{"formula": "Si0.5Ge0.5(100), with OH on each dimer's Si and H on its Ge, on alternate sides of the row", "case": "surface O atom (bonded to H, and to Si of the adsorbate; donating an H bond to O; 0.2 Å above the adsorbate-free surface's top heavy atom) beside reacted SiHMe3 (split into C3H10OSi (with OH from the slab, with no bond to the surface) and H (on Si)), coverage 0.82 per nm²", "xc": "r2SCAN+rVV10", "remark": "one random arrangement of the alloy; other products may be lower", "bond distance R(O–H) [Å]": 0.97, "substrate–adsorbate bond distance d(O–Si) [Å]": 1.65, "H···O distance of the donated hydrogen bond [Å]": 1.88}
{"formula": "V_O filled by one H in amorphous Sn-Zn-O, Sn:Zn = 1:2", "case": "n-type limit (E_F at the CBM), references ½O₂ and ½H₂", "xc": "HSE06", "remark": "a learned potential made the glass; not checked against measurements; some of its traps are shallow in r2SCAN, and may ionise in a larger cell", "standard deviation of the site-dependent formation energy for the charge state q = -1 [eV]": 0.54}
{"formula": "O atom in an interstitial position near the boundary between orthorhombic Hf₀.₅Zr₀.₅O₂(100) and amorphous SiO₂", "case": "0.8 Å into the amorphous SiO2 from interface 2, bonded to 1 O + 1 Si at charge +2, bonded to 1 Hf + 2 Si at charge -2, Fermi level at the VBM of orthorhombic Hf0.5Zr0.5O2, against O2 molecules", "xc": "HSE06", "remark": "one site in one model; includes a wider rearrangement of the stack; its rebonding leaves an atom further out short of a bond; not checked against measurements", "formation energy of the +2 charge state [eV]": -2.25}
{"formula": "amorphous Ga-Zn mixed oxide with a molar Ga-to-Zn ratio of 2:1", "case": "O atom (neighbours Ga at 1.83 Å (which has 4 O), Ga at 1.84 Å (4 O), Zn at 1.94 Å (4 O); 2.24 Å from the defect) at an O vacancy holding one H (charge +1; as H on metal; the missing O was bonded to 2 Ga and 1 Zn; nearest metals Ga at 1.6 Å, Zn at 2.4 Å, Ga at 2.4 Å, Ga at 3.1 Å and Ga at 3.1 Å)", "xc": "HSE06 on r2SCAN geometries", "remark": "such values missed their lab check; a learned potential made the glass", "¹⁷O quadrupole coupling C_Q (eQV_zz/h) [MHz]": 5.99, "asymmetry parameter of the nuclear quadrupole interaction": 0.47}
{"formula": "WO₃ with an amorphous structure", "case": "reaction W-O + H2O → W-OH + H-O of one molecule with one W-O bond, one typical bond, r = 1.94 Å, θ(W–O–W) = 121°, nearest neighbors of attacked W: 6 O, of leaving O: 2 W", "xc": "PBE0-D3(BJ) on r2SCAN+rVV10 geometries", "remark": "barely checked against measurements; a learned potential made the glass; other bonds change too; its cells are open ones, with large voids; probably about 0.2 eV too low, to judge by coupled cluster on molecules; the search is unsure in glasses with a metal; the highest of 2 saddles; includes the molecule's move from another atom, where it may react more easily; a higher saddle may lie on the way", "activation barrier ΔE‡ referenced to the molecule's most stable precursor state at the bond [eV]": 1.37}
{"formula": "Eu-doped polar orthorhombic HfO₂ (Pca2₁) with Eu on 12.5% of cation sites and charge-compensating vacancies on 3.12% of O sites", "case": "all stresses relaxed to zero, one SQS model Hf₂₈Eu₄O₆₂, homogeneous (not domain-wall) switching with polar and spacer layers swapped", "xc": "LDA", "remark": "not checked against measurements", "polarisation switching barrier [meV per formula unit]": 49.2, "energy offset of the reversed-polarization state from the starting state, without dopant migration [meV per formula unit]": 48.2, "P_s along c (ΔP/2) [μC/cm²]": 42.6}
{"formula": "bare α-quartz SiO2(0001), closed by siloxane bridges", "case": "etch step (*O)2SiF2 + HF(g) + NH3(g) → (*O)SiF3 + *OH + NH3(g) (HF breaking the Si-O back bond, with NH3 as the proton's relay; once the site has reacted with 2 HF), 1.44 nm² cell", "xc": "HSE06-D3(BJ)//r2SCAN+rVV10", "remark": "r2SCAN+rVV10 missed its lab check on barriers; a barrierless path may exist; a higher saddle may lie on the way; the saddle covers only a later part of the step; the saddle covers only part of the step", "reverse activation energy relative to the adsorbed products [eV]": 0.09}
{"formula": "isolated Co atom adsorbed on Cu(111) covered by two pseudomorphic Zn overlayers", "xc": "transition-state theory on RPBE with r2SCAN+rVV10's prefactor", "remark": "not checked against measurements; the added element's arrangement is assumed; only a scale, as the barrier is under 3 kT", "rate constant k_hop(400 °C) per path, easiest direction [s⁻¹]": 1.7e+11}